Calculated properties

PBEsol predicts that PbBi2NiO6 (R3, rhombohedral) has an energy of formation of -1.00 eV/atom.
PBE gives NbZr2HfN4 (Cmmm, orthorhombic) (remark: doubtful: it includes the strain energy of another functional's geometry) an energy of formation of -1.66 eV/atom.
PBEsol predicts that Hf2PbBaO6 (P4/mmm, tetragonal) has an energy of formation of -3.06 eV/atom.
PBEsol+D3(BJ) predicts that BiLiK2Cl6 (P4/mmm, tetragonal) has an energy of formation of -1.72 eV/atom.
PBEsol predicts that a two-dimensional structure of CdSnSSe has an energy of formation of -0.30 eV/atom.
PET-OMat-S (machine-learned potential) gives VLiSe2 (R-3m, rhombohedral) an energy of formation of -0.88 eV/atom.
PBEsol predicts that TaNb2C3 (P-6m2) has an energy of formation of -0.22 eV/atom.
PBE gives Ga2Ba (P4/nmm, tetragonal) (remark: doubtful: it includes the strain energy of another functional's geometry) an energy of formation of -0.46 eV/atom.